Simulation summary

compound  symmetry  system  method  vacuum work function [eV]
Ti2W  I4/mmm  (110) surface, t_film = 13.5 Å  DFT (r2SCAN)  4.60
BiLaTe  Pnma  (100) surface, t_film = 8.0 Å  DFT (r2SCAN)  4.55